Compound, System, Method, Remark, Activation barrier [eV], Reaction energy (to the adsorbed products) [eV], Reaction energy (to the separated products) [eV], Desorption energy of the gaseous product [eV]
amorphous HfO2 with 6.7×10¹⁴ OH/cm², "reaction C6H4N3* + H* → benzotriazole at a full inhibitor layer of benzotriazole (bound by benzotriazole + OH* → C6H4N3* + H2O; 4.2 per nm²), 1.19 nm² cell", r²SCAN+rVV10, this method missed its lab check on layers' densities and losses; one patch of a glass that a learned potential made, 0.40, 0.14, 1.17, 1.03